AlZr2Se6 in P1 by r²SCAN+rVV10 -> volume 26.2 Å³/atom
Bi2PdHfO6 in P1, no. 1 by r²SCAN+rVV10 -> volume 14.7 Å³/atom
MgSiO2(TeO3) in R-3 by r²SCAN+rVV10 -> volume 14.1 Å³/atom
Co2Zn in P-3m1, no. 164 by r²SCAN+rVV10 -> volume 11.4 Å³/atom